According to transition-state theory on rev-vdW-DF2//r2SCAN+rVV10 (no better than guessing on published processes), the initial uptake of bis(cyclopentadienyl)cobalt after the inhibitor acetylacetone (enol) (100 Pa; a full layer wherever it stays) on bare Co(0001) surface relative to amorphous SiO2 with 4.1 OH nm⁻² (precursor pressure at the surface 10 Pa) (remark: this method missed its lab check on sticking probabilities; first steps on ideal surfaces, not a film's selectivity; one patch of a glass that a learned potential made; the slab has a lower form; this approach missed its lab check on selectivity; uptake on Co(0001) may be too high) has a log10 of the ratio of the uptake rate on Co(0001) to that on SiO2 at 150 °C of -16.0, a log10 of the ratio of the uptake rate on Co(0001) to that on SiO2 at 250 °C of -14.2 and a log10 of the ratio of the uptake rate on Co(0001) to that on SiO2 at 350 °C of -12.9.